[DFT-r2SCAN] Bi₂Cl₄HgSe₂ (space group P2₁/c, no. 14): calculated density = 6.21 g/cc, decomposition energy ΔEd (compound minus competing phases) = -5 meV/atom, atomisation energy per atom = 2.55 eV atom⁻¹